Calculations on an O atom (bonded to C and Ti, and to Ir of the surface; one of 3 alike) of intact adsorbed Ti(OMe)4 on clean (111) surface of iridium (surface coverage 0.98 nm⁻²) with PBEsol ΔSCF on r²SCAN+rVV10 geometries (remark: not checked against measurements) yield a core-level O 1s binding-energy shift (relative to O bonded to C and Ti in gaseous Ti(OMe)4, after adding the adsorbate-free surface's work function) of -0.28 eV.
Calculations on an O atom (in CO; bonded to C; one of 2 alike) of the adsorbed product of the step Co(C5H5)(CO)* → Co(C5H5)* + CO* (earlier: CoCp(CO)2 dissociates at its bond to CO) on clean (111) surface of rhodium (surface coverage 1.01 nm⁻²) with RPBE ΔSCF on r²SCAN+rVV10 geometries (remark: not checked against measurements; may be in another magnetic state; the product may have lower forms) yield an E_B(O 1s) plus adsorbate-free surface work function, minus E_B of O bonded to C in gaseous CoCp(CO)2 of -3.48 eV.
With PBEsol ΔSCF on r²SCAN+rVV10 geometries, we obtain for an O atom (bonded to C; O-C 1.14 Å; one of 2 alike) of intact adsorbed Mo(CO)6 on pristine MgO(100) (surface coverage 0.71 nm⁻²) (remark: not checked against measurements; a bond of the surface opens) a shift in O 1s binding energy from O bonded to C in gaseous hexacarbonylmolybdenum of -1.84 eV.
With LAK ΔSCF on r²SCAN geometries, we obtain for an O atom (neighbours Ga at 1.84 Å (which has 4 O), In at 2.03 Å (6 O), In at 2.08 Å (5 O); 2.5 Å from the defect) at interstitial H (charge -1; as H on metal; nearest metals In at 1.8 Å, In at 2.2 Å, In at 2.5 Å, Ga at 3.0 Å and Ga at 3.2 Å) in amorphous In-Ga oxide (In:Ga = 1:1) (remark: not checked against measurements; a learned potential made the glass; usually not the lowest form at this charge; without the cell's charged background, about 0.2 eV higher per unit of positive charge) an O 1s core-level binding energy shift relative to the O average in the defect-free film of 0.08 eV.